Calculated properties

According to ωB97M-V//ωB97X-D3(BJ), the gas-phase ion-pair formation e⁻ + AlH2(NMe2) → AlH2⁻ + NMe2⁺ (rearranged) + e⁻ (remark: not checked against measurements) has an Eth (thermochemical, 0 K) of 8.76 eV.
According to r2SCAN+rVV10, the band of the rock of CH2 bonded to C and Ru (mixed with the rock of CH3 bonded to C; C-C stretch of CH3 bonded to C; the higher in wavenumber of 2 such; one mode per cell) at the reacting site after the step Ru(dmbd)(CO)3 → Ru(dmbd)(CO)2* + CO* (dmbd = 2,3-dimethylbutadiene) on clean Al(111) (simulation cell of 1.1 nm²) (remark: the product may have lower forms) has a relative contribution of the named vibration to the band of 31 %.
According to rev-vdW-DF2//r2SCAN+rVV10, the removal of one surface atom as SrBr2(g) on rearranged form of hydroxylated tetragonal SrTiO3(001), SrO-ended, with OH that bridge two Sr and lattice OH, after replacing 5.0 OH per nm² by Br (1.21 nm² cell) (remark: not checked against measurements; a rebuilt layer, which a real surface needn't reach; an upper bound) has a removal energy at the easiest site found, with any ligands taken from the surface of 3.59 eV.
According to PBEsol on HSE06 geometries, La on Zr's site next to Y on Zr's site in monoclinic ZrO2 (space group P21/c) (charge -1, spin 1/2, about C1 symmetry, nucleus: Zr with 7 O at 2.05 to 2.25 Å, 3.07 Å from the atom with the most spin) (remark: this charge is never the stable one) has a quadrupole interaction constant eQV_zz/h for zirconium-91 of -17.4 MHz and an atomic spin population (Voronoi partitioning) of -0.004 electrons.
According to PBEsol on HSE06 geometries, a substitutional Pt impurity at the Ga site (Pt_Ga) in GaN (gallium nitride) (defect charge -1, total spin 1, approximate point group C3v) has a sum of Ga atomic spin populations of 0.13 electrons, a sum of N atomic spin populations of 0.85 electrons and a sum of Pt atomic spin populations of 1.02 electrons.
According to r2SCAN meta-GGA, CdTe (F-43m) with As replacing 6.25% of the Te atoms (9.0×10²⁰ cm⁻³) (non-SOC calculation, ordered array of charge-neutral dopants, undoped r2SCAN+rVV10 cell parameters) (remark: not checked against measurements) has a p/NA of 1.
According to ωB97M-V/SMD//B3LYP-D4, the aqueous oxidation of the Si-Si bond of SiH2(OH)-SiH2BH3⁻ (a cluster model of boron-doped silicon) by peracetic acid (3 further explicit waters, etchant at 1 mol/L, an alternative to the lowest path found, multistep oxidation) (remark: this method missed its lab check) has a Gibbs free energy barrier at 25 °C (largest rise from the reactants or any preceding minimum) of 97.9 kJ mol⁻¹.
At the rev-vdW-DF2 level, the reaction NiCl* + H* → Ni* + HCl* on Ni/Si-terminated NiSi(010) (axes b < a < c) (remark: the surface itself rearranges) shows a transition-state Ni–Cl bond length for the bond being broken of 3.88 angstrom, a transition-state Cl–H distance for the bond being formed of 1.56 angstrom, a magnitude of the imaginary frequency at the transition state in the rigid-slab approximation of 274 cm-1, a net atomic Bader charges summed over the adsorbate in the transition state of -0.63 e and a zero-point vibrational energy correction to the forward reaction barrier of -0.11 eV.
According to ωB97M-V/SMD//B3LYP-D4, the 2nd TS of In-As scission in InAs wet etching (etchant HF, water solvent, cluster model In(OH)₂(H₂O)-AsH₂) (6 further explicit waters, etchant at 1 mol/L, a path on which the metal first binds the new group; at this point: In-F forms) has an In-As Wiberg bond order (bond to the leaving group) of 0.62, an IAO charge on the central In atom of 1.43 e, a net atomic charge of the leaving As from IAO population analysis of 0.35 e and a Wiberg index of the developing In···F bond of 0.07.
According to CCSD(T)//ωB97X-D3(BJ), the homogeneous gas-phase protolytic reaction between PtCl₂(CO)₂ and HBr producing PtBrCl(CO)₂ and HCl (remark: the same calculation in ωB97M-V missed its lab check on transition metals' reaction enthalpies) has a ΔH_rxn at 298 K of -23.1 kJ mol⁻¹.
At the level of a collision-limit estimate on PBE0-D3(BJ), the gas-phase reaction [CaMe2]2 → 2 CaMe2 (remark: not checked against measurements) shows a maximum possible log10 k∞ at 200 °C, k∞ in s⁻¹ of -4.1, a maximum possible log10 k∞ at 300 °C, k∞ in s⁻¹ of 0.0 and a maximum possible log10 k∞ at 400 °C, k∞ in s⁻¹ of 2.9.
At the ωB97M-V/C-PCM//B3LYP-D4 level, the aqueous cleavage of the Sc-N bond of Sc(OH)F(H2O)-NHSc(OH)2(H2O) (a cluster model of ScN) by OH⁻ (3 further explicit waters, etchant at 1 mol/L, hydrolysis) (remark: this method missed its lab check; the metal has fewer neighbors than in many solids, so may react far more easily than its film; the metal may hold too few waters; ωB97M-V's barriers on metals are below measured ones; forms with a further bridge, which can be much lower, were left out) shows a Gibbs free energy barrier at 25 °C (largest rise from the reactants or any preceding minimum) of 45.5 kJ mol⁻¹ and a log10 of the per-bond transition state theory rate in s⁻¹ at 25 °C in 1 M etchant of 4.8.